Calculated properties

Crystal; Space group; Theory; Magnetization M [μB per atom]
tetragonal LaCo3PtBe4; #107; r²SCAN; 0.0